DFT results

Q: What does transition-state theory with Eckart tunneling on ωB97M-V//ωB97X-D3(BJ) give for the bimolecular gas-phase abstraction step CH<sub>3</sub> + Al(C<sub>2</sub>H<sub>5</sub>)<sub>3</sub> → CH<sub>4</sub> + Al(CH<sub>3</sub>CH)(C<sub>2</sub>H<sub>5</sub>)<sub>2</sub>?
A: The log₁₀ of the rate coefficient in cm³ molecule⁻¹ s⁻¹ at 100 °C in the high-pressure limit is -17.1, the log₁₀ of the rate coefficient in cm³ molecule⁻¹ s⁻¹ at 200 °C in the high-pressure limit is -16.2, the log₁₀ of the rate coefficient in cm³ molecule⁻¹ s⁻¹ at 300 °C in the high-pressure limit is -15.6 and the log₁₀ of the rate coefficient in cm³ molecule⁻¹ s⁻¹ at 400 °C in the high-pressure limit is -15.0.

Q: What does transition-state theory on r2SCAN+rVV10 give for one NH3 molecule in SiO<sub>2</sub> (amorphous, Si:OH = 6:1, model formula Si<sub>36</sub>O<sub>75</sub>H<sub>6</sub>) (passing through a ring of 10 Si and 10 O at one periodic cell's bottleneck, centred 2.21 Å from the nearest atom of the undisturbed structure, closest contact 2.02 Å between H of the gas and O of the glass) (remark: not checked against measurements; the glass is a bond-switching model; may hold only below about 10^-1 Pa; a lower path may be missing; uncertain by an order of magnitude or more; a real film may be far more permeable)?
A: The log_10 of the 25 °C dilute-gas permeability through that cell, expressed in mol s⁻¹ m⁻¹ Pa⁻¹ is -22.9.

Task: estimate the r2SCAN+rVV10 result for AlMe2Cl adsorbed on fluorinated β-Ga2O3(010), with 2.9 terminal F and 8.7 bridging F per nm² (adsorbed without dissociation, 0.73/nm²) (remark: not checked against measurements; counts from the monomer, though the vapour can be largely dimers; the surface is metastable, as it has a lower form; at best metastable, as a reacted form is lower in r2SCAN+rVV10).
Answer: binding energy to the surface (negative if bound) -2.44 eV

Task: estimate the r2SCAN ΔSCF on r2SCAN+rVV10 geometries result for a C atom (in C4H10Ga; bonded to 3 H and C; one of 2 alike) of the adsorbed product of the step N-H* + GaEt3 → N-GaEt2* + C2H6 on β-Si3N4(0001) with 6.0 NH2 and 6.0 NH per nm² (coverage 0.67 per nm²) (remark: not checked against measurements; the product may have lower forms).
Answer: ΔBE(C 1s) vs. C bonded to 3 H and C in GaEt3(g) -1.67 eV, initial-state part of the C 1s shift (relative to C bonded to 3 H and C in gaseous GaEt3) -0.54 eV and final-state (screening) part of the C 1s shift (relative to C bonded to 3 H and C in gaseous GaEt3) -1.13 eV

Q: What does r2SCAN with spin–orbit coupling + Boltzmann transport give for LiPd in P-6m2, hexagonal (remark: the same calculation in r2SCAN missed its lab check)?
A: The EMFP at 295 K, ∥ a (ρλ product / phonon-limited resistivity) is 38.9 nm, the electron mean free path λ along c at 295 K, from the ρλ product and the phonon-limited resistivity is 36.1 nm, the electron mean free path along [100], weighted by contribution to the current, at 295 K is 40.9 nm and the current-weighted electron mean free path along the c axis at 295 K is 40.1 nm.

Task: estimate the hybrid DFT (HSE06) result for a Pb dopant on a Ga site in GaN (atoms exchanged with reservoirs of the pure elements) (remark: not checked against measurements).
Answer: formation energy for E<sub>F</sub> in the middle of the band gap 3.78 eV, preferred defect charge q with the electron chemical potential at mid-gap 1 e and defect formation energy of the +1 charge state for E<sub>F</sub> at the valence band edge 2.17 eV

Q: What does transition-state theory with Eckart tunneling on CCSD(T)//ωB97X-D3(BJ) give for the vapor-phase oxidative addition (OA) step MoCl<sub>4</sub> + NH<sub>3</sub> → MoH(NH<sub>2</sub>)Cl<sub>4</sub> (remark: the same calculation in ωB97M-V missed its lab check on rates; needs a change of spin, so may be far slower; may be far slower at low pressure; its basis overbinds saddles with such heavy atoms, so the barrier is probably too low)?
A: The log₁₀ k<sub>∞</sub> at 100 °C (singlet PES, k<sub>∞</sub> in cm³ molec⁻¹ s⁻¹) is -34.5, the log₁₀ k<sub>∞</sub> at 200 °C (singlet PES, k<sub>∞</sub> in cm³ molec⁻¹ s⁻¹) is -30.1, the log₁₀ k<sub>∞</sub> at 300 °C (singlet PES, k<sub>∞</sub> in cm³ molec⁻¹ s⁻¹) is -27.2 and the log₁₀ k<sub>∞</sub> at 400 °C (singlet PES, k<sub>∞</sub> in cm³ molec⁻¹ s⁻¹) is -25.1.

Q: What does r2SCAN with semicore states give for an O atom (bonded to 4 In at 2.11 to 2.50 Å) in low-density a-InGaZnO<sub>4</sub> (ρ = 5.24 g/cm³) (defect-free quenched configuration #2) (remark: such values missed their lab check; a learned potential made the glass)?
A: The nuclear quadrupole coupling constant C_Q of ¹⁷O is 3.14 MHz.

Task: estimate the r2SCAN ΔSCF on r2SCAN+rVV10 geometries result for a Cl atom (bonded to Al of the surface) of reacted BCl3 (split into BCl2 (on Al and O) and Cl (on Al)) on bare α-Al2O3(0001) (coverage 0.73 per nm²) (remark: not checked against measurements; other products may be lower).
Answer: Cl 2p3/2 BE shift (reference: Cl attached to B in BCl<sub>3</sub> vapor) -3.59 eV, initial-state contribution to the chlorine 2p3/2 chemical shift from chlorine bonded to boron in BCl<sub>3</sub> vapour -2.71 eV and final-state effect on the Cl 2p3/2 core-electron binding energy shift from Cl bonded to B in gaseous BCl<sub>3</sub> -0.88 eV

Task: estimate the a collision-limit estimate on CCSD(T)//PBE0-D3(BJ) result for the gas-phase reaction SbBr2 → SbBr + Br (remark: not checked against measurements).
Answer: upper limit of log10 k∞ (k∞ in s⁻¹) at 200 °C -12.5, upper limit of log10 k∞ (k∞ in s⁻¹) at 300 °C -7.7 and upper limit of log10 k∞ (k∞ in s⁻¹) at 400 °C -4.2

Q: What does optB88-vdW//rev-vdW-DF2 give for CH<sub>2</sub>OH dissociation into CH<sub>2</sub> and OH on the Ni-terminated (100) surface of δ-Ni<sub>2</sub>Si (lattice axes b < a < c) (remark: not checked against measurements)?
A: The reaction energy with each species adsorbed separately is -0.73 eV.

Q: What does optB88-vdW//rev-vdW-DF2 give for the reaction 2 Ru(C6H6)(chd)(g) + 3 SiH4(g) → Ru2Si3(s) + 2 C6H6(g) + 6 C2H2(g) + 8 H2(g) (chd: 1,3-cyclohexadiene) (remark: this method missed its lab check, putting depositions too far uphill)?
A: The ΔE<sub>rxn</sub> (electronic) is 8.56 eV, the Gibbs reaction energy at 200 °C, all gases at 1 bar each is -0.06 eV, the Gibbs reaction energy at 300 °C, all gases at 1 bar each is -1.62 eV and the Gibbs reaction energy at 400 °C, all gases at 1 bar each is -3.20 eV.

Task: estimate the DFT (r2SCAN) result for the complex formed by interstitial F and a Sn dopant on a Ge site in zinc-blende Si<sub>0.5</sub>Ge<sub>0.5</sub> (ordered alloy, charge state +1) (remark: such values missed their lab check; one k-point can split like atoms by about 0.3 eV).
Answer: initial-state Ge 2p BE shift vs. the perfect crystal (avg. of 2 atoms, 3.8 Å from defect center) 0.30 eV, initial-state chemical shift of the germanium 2p binding energy with respect to the defect-free host, averaged over 2 atoms 3.9 Å from the defect centre (3rd of 3 environments at that distance in descending order of value) 0.16 eV, initial-state Ge 2p core-level binding energy shift relative to the pristine crystal for an atom 3.9 Å from the defect center (2nd highest value among 3 inequivalent site types at that distance) 0.24 eV, initial-state Ge 2p BE shift vs. pristine bulk (one atom at 3.9 Å from the defect center, highest-valued of 3 distinct environments there) 0.31 eV, initial-state chemical shift of the germanium 2p binding energy for one atom 4.0 Å from the centre of the defect, referenced to the perfect lattice 0.30 eV and initial-state chemical shift of the germanium 2p binding energy for one atom 4.2 Å from the centre of the defect, referenced to the perfect lattice 0.20 eV

Q: What does r2SCAN+rVV10 give for Pca2_1 Hf<sub>0.5</sub>Zr<sub>0.5</sub>O<sub>2</sub>:Ge with 6.25% Ge on the cation sublattice and 3.12% uncompensated O vacancies on the O sublattice (σ = 0, single SQS configuration, Hf<sub>15</sub>Zr<sub>15</sub>Ge<sub>2</sub>O<sub>62</sub>)?
A: The effective coordination of Ge atoms is 2.7, the average bond distance of Ge to its bonded neighbors is 1.954 Å, the effective coordination of Hf atoms is 6.6, the average bond distance of Hf to its bonded neighbors is 2.124 Å, the effective coordination of Zr atoms is 6.5 and the average bond distance of Zr to its bonded neighbors is 2.138 Å.

Q: What does a mean-field microkinetic model on RPBE//rev-vdW-DF2 (worse than guessing on published processes) give for the Rh(cod)Cp/purge/NH<sub>3</sub>/purge cycle for thermal ALD of Rh on Rh(211) (doses: 10 Pa for 2 s then 100 Pa for 10 s, with 5 s purges, cod: 1,5-cyclooctadiene) (remark: this model missed its lab check; every site acts as a step edge in the model; the precursor already loosens a ligand as it lands; the model has no sink for the precursor's carbon, so any that stays limits growth; no growth of Rh; that may be false, as this functional puts deposition too far uphill)?
A: The net Rh growth per cycle at 100 °C is 0.00 atoms/nm², the net Rh growth per cycle at 200 °C is 0.00 atoms/nm², the net Rh growth per cycle at 300 °C is 0.00 atoms/nm² and the net Rh growth per cycle at 400 °C is 0.0088 atoms/nm².

Q: What does rev-vdW-DF2 give for the SiBr<sub>3</sub>Cl adsorbate on the Si termination of hexagonal MoSi<sub>2</sub>(10-11) (remark: this method missed its lab check on binding energies)?
A: The G<sub>ads</sub> (harmonic), 10 Pa, 200 °C is 0.79 eV, the G<sub>ads</sub> (harmonic), 10 Pa, 300 °C is 1.04 eV and the G<sub>ads</sub> (harmonic), 10 Pa, 400 °C is 1.30 eV.